crystal & space group & theory & average QTAIM atomic volume of In [Å3] & average QTAIM atomic volume of Se [Å3] & average QTAIM atomic volume of Cl [Å3] \\
\hline
InSeCl & P21/c & r²SCAN+rVV10 & 16.4 & 33.0 & 29.9 \\